[r2SCAN meta-GGA] Sc2O3 (R-3c), interstitial K (remark: with one Sc atom pushed out of its site): voltage for one added K atom = -5.17 V, volume that one added K atom takes up = 22.2 Å³